Computed values

Within HSE, Be substituting for Mg in wurtzite MgTe (P63mc) (12.5% Be) is found to have a calculated largest Eg near the Fermi energy of 3.146 eV and a calculated energy gap between occupied and unoccupied states of 3.146 eV. When undoped MgTe (β, wurtzite, P63mc) is measured, the band gap is 3.49 eV (direct).

NbVO5 (#11) was studied in HSE, where its cell volume per atom equals 13.1 Å³/atom.

Within HSE, the (10-10) surface of Y6PdBi2 (P-62m) (14.5 Å film) is found to have a WF of 2.88 eV.

Within GGA-PBEsol, the neutral germanium vacancy in CdIn2GeN4 (#121) (32-atom cell) is found to have a calculated energy gap between occupied and unoccupied states of 0.000 eV.